DFT results

36H-SiC in P3m1 (-2.25% biaxial strain in the (0001) plane) was studied in HSE06, where its energy relative to the unstrained cell equals 21.54 meV/atom and its mean in-plane stress, positive in tension equals -15.56 GPa. Zn2Hg2SSe3 in P3m1 (+2.4% biaxial strain in the (0001) plane) was studied in B3PW91, where its calculated smallest direct gap equals 1.095 eV. Within PBEsol, MgMnSe₂ in P4̄m2, no. 115 (+2% (001) biaxial strain) is found to have a hole mass (harmonic mean over directions) of 0.352 m_e, a largest spin moment on one atom of 4.283 μB, a magnetocrystalline anisotropy (positive for an easy axis) of 0.031 meV/atom, a magnetocrystalline anisotropy per volume (positive for an easy axis) of 0.195 MJ/m³, an orbital moment of the most magnetic element of 0.012 μB and an energy relative to the unstrained cell of 2.377 meV/atom. Within MACE-MPA-0 (machine-learned potential), Ru5Ge2Si3 in P2/m is found to have a volume of 13 Å³ per atom. Within PBEsol, Gd₂Sn₂O₇ in Fd3̄m, no. 227 ([110], [001] shear strain component = +3.6%) is found to have a net magnetic moment of 1.3 μB per atom. Within SCAN, Li₅PO₅ in C2/m, no. 12 is found to have a calculated smallest direct gap of 4.377 eV. Within PBEsol, Sr₂Ag₂PtO₂Se₂ in I4/mmm, no. 139 is found to have a density of states within about 0.2 eV of the Fermi level of 0.382 states/eV per atom, a shear modulus (Hill average) of 29.71 GPa, a Young's modulus (Hill average) of 79.32 GPa, an elastic constant C11 of 155.9 GPa, an elastic constant C12 of 81.98 GPa and an elastic constant C13 of 56.57 GPa. Within r²SCAN, CoAgCu₃ in R3m, no. 160 (-2% (0001) biaxial strain) is found to have a density of states within about 0.2 eV of the Fermi level of 0.402 states/eV per atom, a spin polarisation near the Fermi level of -33.62 %, a largest spin moment on one atom of 1.943 μB, an energy relative to the unstrained cell of 11.38 meV/atom and a mean in-plane stress, positive in tension of -7.378 GPa. Within PBEsol, LaAgSbF in P4/nmm, no. 129 (ε = -3% along [001], all other strain components zero) is found to have a density of states within about 0.2 eV of the Fermi level of 0.036 states/eV per atom, an energy relative to the unstrained cell of 5.752 meV/atom and a uniaxial stress, positive in tension of -2.834 GPa. In2Al5As4P3 in R3m (at 1 GPa) was studied in r²SCAN, where its calculated band gap equals 1.1 eV. HfZr₂PdNi₃Sb₄ in Pm, no. 6 (-0.8% (001) biaxial strain) was studied in r²SCAN, where its volume equals 19 Å³ per atom. B4 MgSe (-0.75% strain applied along the [112̄0] axis) was studied in r²SCAN, where its hole mass (harmonic mean over directions) equals 0.624 m_e, its energy relative to the unstrained cell equals 0.238 meV/atom and its uniaxial stress, positive in tension equals -0.372 GPa.